First-principles data

Crystal & System & Functional & Highest occupied level relative to vacuum on the atom side [eV] & Lowest unoccupied molecular orbital (LUMO) energy with respect to the vacuum on the atom's side of the sheet [eV] \\
\hline
one Al atom on suspended single-layer 1H-MoS$_2$ with a vacancy cluster of one Mo plus its six nearest-neighbour S atoms & adatom at its adsorption site, supercell with 74 sheet atoms & HSE06+rVV10 on r2SCAN+rVV10 geometries & -6.24 & -5.38 \\